{"formula": "RbNdCr₂O₈", "sg": "P-3m1, #164", "xc": "r²SCAN shifted to the HSE06 gap", "remark": "4f levels left out", "direct absorption onset at α = 1 μm⁻¹ [eV]": 4.16, "computed E_onset − E_g [eV]": 0.08, "direct absorption onset at α = 10 μm⁻¹ [eV]": 4.22, "absorption coefficient at 589 nm from direct transitions [per μm]": 0.00, "ideal solar cell efficiency η (thickness L = 0.5 μm, direct absorption) [%]": 0.0}
{"formula": "ZnInSbF₆", "sg": "P3, #143", "xc": "r²SCAN+rVV10 shifted to the HSE06 gap", "direct absorption onset at α = 1 μm⁻¹ [eV]": 3.74, "computed E_onset − E_g [eV]": 0.17, "direct absorption onset at α = 10 μm⁻¹ [eV]": 4.06, "absorption coefficient at 589 nm from direct transitions [per μm]": 0.00, "ideal solar cell efficiency η (thickness L = 0.5 μm, direct absorption) [%]": 0.4}
{"formula": "RaSeO₃", "sg": "P2₁/m, #11", "xc": "r²SCAN shifted to the HSE06 gap", "direct absorption onset at α = 1 μm⁻¹ [eV]": 5.44, "computed E_onset − E_g [eV]": 0.04, "direct absorption onset at α = 10 μm⁻¹ [eV]": 5.89, "absorption coefficient at 589 nm from direct transitions [per μm]": 0.00, "ideal solar cell efficiency η (thickness L = 0.5 μm, direct absorption) [%]": 0.0}
{"formula": "C₄H₇K₃O₁₂P₂", "sg": "P-1, #2", "xc": "r²SCAN+rVV10 shifted to the HSE06 gap", "direct absorption onset at α = 1 μm⁻¹ [eV]": 7.18, "computed E_onset − E_g [eV]": 0.31, "direct absorption onset at α = 10 μm⁻¹ [eV]": 7.84, "absorption coefficient at 589 nm from direct transitions [per μm]": 0.00, "ideal solar cell efficiency η (thickness L = 0.5 μm, direct absorption) [%]": 0.0}
{"formula": "C14H14N2NiO5S2", "sg": "P-1", "xc": "r²SCAN+rVV10 shifted to the HSE06 gap", "direct absorption onset at α = 1 μm⁻¹ [eV]": 4.49, "computed E_onset − E_g [eV]": 0.30, "direct absorption onset at α = 10 μm⁻¹ [eV]": 4.73, "absorption coefficient at 589 nm from direct transitions [per μm]": 0.00, "ideal solar cell efficiency η (thickness L = 0.5 μm, direct absorption) [%]": 0.0}
{"formula": "Ba₃OS₂", "sg": "C2/c, #15", "xc": "r²SCAN+rVV10 shifted to the HSE06 gap", "direct absorption onset at α = 1 μm⁻¹ [eV]": 3.96, "computed E_onset − E_g [eV]": 0.11, "direct absorption onset at α = 10 μm⁻¹ [eV]": 4.21, "absorption coefficient at 589 nm from direct transitions [per μm]": 0.00, "ideal solar cell efficiency η (thickness L = 0.5 μm, direct absorption) [%]": 0.1}
{"formula": "monoclinic thulium oxide", "xc": "r²SCAN shifted to the HSE06 gap", "remark": "4f levels left out", "direct absorption onset at α = 1 μm⁻¹ [eV]": 6.00, "computed E_onset − E_g [eV]": 0.23, "direct absorption onset at α = 10 μm⁻¹ [eV]": 6.61, "absorption coefficient at 589 nm from direct transitions [per μm]": 0.00, "ideal solar cell efficiency η (thickness L = 0.5 μm, direct absorption) [%]": 0.0}
{"formula": "SrPbTi₂O₆", "sg": "Amm2, #38", "xc": "r²SCAN shifted to the HSE06 gap", "direct absorption onset at α = 1 μm⁻¹ [eV]": 3.92, "computed E_onset − E_g [eV]": 0.92, "direct absorption onset at α = 10 μm⁻¹ [eV]": 4.26, "absorption coefficient at 589 nm from direct transitions [per μm]": 0.00, "ideal solar cell efficiency η (thickness L = 0.5 μm, direct absorption) [%]": 0.7}